First-principles data

clean α-Al2O3(0001), surface Al atom (bonded to 3 O, and to F of the adsorbate; 0.5 Å above the adsorbate-free surface's top heavy atom; one of 2 alike) beside reacted SiF2 (split into Si (on O) and 2 × F (on Al)), adsorbed at a surface density of 0.73 × 10¹⁴ per cm² by HSE06 ΔSCF on r2SCAN+rVV10 geometries (remark: its lab check passed, but had no case like this; other products may be lower) -> Al 2p3/2 chemical shift referenced to the substrate's own Al 2p3/2 line -0.35 eV